{"formula": "MoW₂S₄Se₂", "sg": "#156", "case": "neutral missing selenium atom (V_Se) (site 1 of 2), cell size N_atoms = 36", "xc": "PBE+D3(BJ)", "average outward breathing displacement of the defect's nearest neighbours [Å]": -0.082, "largest atomic shift in the host crystal [Å]": 0.087}
{"formula": "Hg₂Mg₃Li₃", "sg": "#187", "case": "neutral magnesium-on-lithium antisite defect (Mg_Li), cell size N_atoms = 24", "xc": "DFT-PBEsol", "average outward breathing displacement of the defect's nearest neighbours [Å]": 0.026, "largest atomic shift in the host crystal [Å]": 0.067}
{"formula": "Si5C3Ge2", "sg": "C2", "case": "neutral Si vacancy (site 2 of 3), 30-atom cell", "xc": "DFT-PBEsol", "average outward breathing displacement of the defect's nearest neighbours [Å]": 0.618, "largest atomic shift in the host crystal [Å]": 1.011}
{"formula": "ordered MoS₀.₅Se₀.₅Te", "sg": "#156", "case": "neutral missing tellurium atom (V_Te) (site 2 of 2), cell size N_atoms = 24", "xc": "rev-vdW-DF2", "average outward breathing displacement of the defect's nearest neighbours [Å]": -0.075, "largest atomic shift in the host crystal [Å]": 0.092}
{"formula": "TaSbO₅", "sg": "#38", "case": "neutral missing tantalum atom (V_Ta), cell size N_atoms = 28", "xc": "DFT-PBEsol", "average outward breathing displacement of the defect's nearest neighbours [Å]": 0.070, "largest atomic shift in the host crystal [Å]": 0.714}
{"formula": "TiMo3S4Te4", "sg": "P3m1", "case": "neutral Mo vacancy (next to 3 S and 3 Te), 36-atom cell", "xc": "PBE+D3(BJ)", "average outward breathing displacement of the defect's nearest neighbours [Å]": 0.004, "largest atomic shift in the host crystal [Å]": 0.219}
{"formula": "SnTi₂Pb₃O₉", "sg": "#6", "case": "neutral missing oxygen atom (V_O) (site 5 of 9), cell size N_atoms = 30", "xc": "DFT-PBEsol", "average outward breathing displacement of the defect's nearest neighbours [Å]": 0.125, "largest atomic shift in the host crystal [Å]": 0.220}
{"formula": "AlGa₂N₃", "sg": "#44", "case": "neutral missing gallium atom (V_Ga), cell size N_atoms = 30", "xc": "DFT-PBEsol", "average outward breathing displacement of the defect's nearest neighbours [Å]": 0.185, "largest atomic shift in the host crystal [Å]": 0.188}
{"formula": "PbLi₄Se₂I₂", "sg": "#123", "case": "neutral missing selenium atom (V_Se), cell size N_atoms = 36", "xc": "DFT-PBE", "average outward breathing displacement of the defect's nearest neighbours [Å]": 0.157, "largest atomic shift in the host crystal [Å]": 0.192}
{"formula": "Pb₃SnS₄", "sg": "#65", "case": "neutral missing sulfur atom (V_S) (next to 5 Pb and 1 Sn), cell size N_atoms = 32", "xc": "DFT-PBEsol", "average outward breathing displacement of the defect's nearest neighbours [Å]": -0.097, "largest atomic shift in the host crystal [Å]": 0.189}
{"formula": "TiSiO₄", "sg": "#119", "case": "neutral silicon-on-titanium antisite defect (Si_Ti), 24-atom supercell, -1.5% in-plane biaxial strain, (001)-oriented in the ordered crystal's frame", "xc": "DFT-PBE", "average outward breathing displacement of the defect's nearest neighbours [Å]": -0.162, "largest atomic shift in the host crystal [Å]": 0.164}
{"formula": "Nb₂CN", "sg": "#156", "case": "neutral missing carbon atom (V_C), cell size N_atoms = 36", "xc": "DFT-r2SCAN", "average outward breathing displacement of the defect's nearest neighbours [Å]": -0.043, "largest atomic shift in the host crystal [Å]": 0.327}
{"formula": "NbTi₅", "sg": "#191", "case": "neutral titanium-on-niobium antisite defect (Ti_Nb), cell size N_atoms = 36", "xc": "DFT-r2SCAN", "average outward breathing displacement of the defect's nearest neighbours [Å]": 0.002, "largest atomic shift in the host crystal [Å]": 0.013}
{"formula": "ordered Ta₁.₅Nb₀.₅O₅", "sg": "#38", "case": "neutral missing tantalum atom (V_Ta) (site 1 of 3), cell size N_atoms = 28", "xc": "DFT-PBE", "average outward breathing displacement of the defect's nearest neighbours [Å]": -0.028, "largest atomic shift in the host crystal [Å]": 0.226}
{"formula": "rocksalt SnSe", "case": "neutral missing tin atom (V_Sn), cell size N_atoms = 32", "xc": "DFT-PBEsol", "average outward breathing displacement of the defect's nearest neighbours [Å]": 0.020, "largest atomic shift in the host crystal [Å]": 0.064}
{"formula": "Na₃Sb", "sg": "#63", "case": "neutral missing antimony atom (V_Sb), biaxial ε∥ = -1.2% on (11-20), 32 atoms/cell", "xc": "DFT-PBEsol", "average outward breathing displacement of the defect's nearest neighbours [Å]": 0.034, "largest atomic shift in the host crystal [Å]": 0.255}
{"formula": "Mo₃TaS₅Te₃", "sg": "#6", "case": "neutral tantalum-on-tellurium antisite defect (Ta_Te) (site 1 of 3), cell size N_atoms = 24", "xc": "PBE+D3(BJ)", "average outward breathing displacement of the defect's nearest neighbours [Å]": -0.121, "largest atomic shift in the host crystal [Å]": 0.285}
{"formula": "SiGe", "sg": "Pm", "case": "neutral Si vacancy (site 4 of 4), 32-atom cell", "xc": "DFT-PBE", "average outward breathing displacement of the defect's nearest neighbours [Å]": -0.211, "largest atomic shift in the host crystal [Å]": 0.580}
{"formula": "Mo₂WNbS₈", "sg": "#25", "case": "neutral missing molybdenum atom (V_Mo) (site 1 of 2), cell size N_atoms = 24", "xc": "r2SCAN+D3(BJ)", "average outward breathing displacement of the defect's nearest neighbours [Å]": 0.042, "largest atomic shift in the host crystal [Å]": 0.104}
{"formula": "ordered Na₀.₅Li₀.₅NbO₃", "sg": "#146", "case": "neutral sodium-on-lithium antisite defect (Na_Li), cell size N_atoms = 40", "xc": "DFT-PBEsol", "average outward breathing displacement of the defect's nearest neighbours [Å]": 0.076, "largest atomic shift in the host crystal [Å]": 0.133}
{"formula": "Ga4AsSb3", "sg": "P3m1", "case": "neutral As-on-Ga antisite (site 4 of 4), 32-atom cell", "xc": "DFT-PBE", "average outward breathing displacement of the defect's nearest neighbours [Å]": 0.086, "largest atomic shift in the host crystal [Å]": 0.125}
{"formula": "Cu", "case": "neutral monovacancy (V_Cu), cell size N_atoms = 27", "xc": "DFT-r2SCAN", "average outward breathing displacement of the defect's nearest neighbours [Å]": -0.024, "largest atomic shift in the host crystal [Å]": 0.024}
{"formula": "Sn₃Ag₁₂Sb", "sg": "#25", "case": "neutral missing tin atom (V_Sn) (site 1 of 3), cell size N_atoms = 32", "xc": "DFT-r2SCAN", "average outward breathing displacement of the defect's nearest neighbours [Å]": -0.065, "largest atomic shift in the host crystal [Å]": 0.086}
{"formula": "C15 Rh₂Y", "case": "neutral missing yttrium atom (V_Y), cell size N_atoms = 24", "xc": "DFT-PBEsol", "average outward breathing displacement of the defect's nearest neighbours [Å]": -0.058, "largest atomic shift in the host crystal [Å]": 0.416}